First-principles data

With r2SCAN, we obtain for LaC2IO6 (C2/c, no. 15) a heat capacity per unit mass at constant volume and 298 K of 0.424 J g⁻¹ K⁻¹.
Calculations on Mg3CoCl8 (R-3m) with r2SCAN+U+rVV10 yield a heat capacity per unit mass at constant volume and 298 K of 0.661 J g⁻¹ K⁻¹.